DFT results

compound & symmetry & method & result & observed \\
\hline
InGdRb2O4 & P-3m1 & r2SCAN shifted to the HSE06 gap & ordinary-ray index of refraction at a wavelength of 589 nm 1.96; refractive index along the c axis at 589 nm 1.88 & - \\
KHgS3C3N3 & P21/m & r2SCAN shifted to the HSE06 gap & refractive index n along [010] at λ = 589 nm 1.74; RI (589 nm, ⊥ bc plane) 2.09; refractive index along the c axis at 589 nm 2.19 & KHgS3C3N3 (phase not stated): refractive index = 1.82 (at 589 nm, middle principal value), refractive index = 1.843 (at 589 nm, middle principal value) \\